formula	symmetry	system	method	DOS within ~0.2 eV of EF [states/eV per atom]
(010)-oriented Cu2Ni3Sn2 surface	Cm	t_film = 3.9 Å	HISS	0.492